{"formula": "Bi2S4Sr3Te2", "sg": "R-3m, rhombohedral", "case": "neutral Bi-on-Te antisite, vs. pure elements, 33 atoms/cell", "xc": "optB88-vdW", "remark": "doubtful: it includes the strain energy of another functional's geometry", "energy of formation [eV]": 1.28}
{"formula": "Ba4Pd3", "sg": "I-43d, cubic", "case": "neutral native Ba interstitial, 28-atom host supercell", "xc": "PBEsol", "electronic density of states near the Fermi level (within about 0.4 eV) [states/eV per atom]": 0.607}
{"formula": "Ba2Ga2Ge2PbPt2Sn", "sg": "C2, monoclinic", "xc": "PBEsol", "electronic density of states near the Fermi level (within about 0.4 eV) [states/eV per atom]": 0.368, "Voigt–Reuss–Hill shear modulus [GPa]": 36.21, "Young's modulus E in the Hill approximation [GPa]": 92.95, "maximum zone-centre vibrational frequency of the computational cell [cm⁻¹]": 212.6, "energy of mixing ΔE_mix (reference states: BaPtGaSnGe and BaPtGaPbGe, both in space group Aem2) [meV atom⁻¹]": 2.314, "νH": 0.283}
{"formula": "CaAg2SnS4", "sg": "I-42m", "xc": "HSE06", "formation energy [eV atom⁻¹]": -0.80}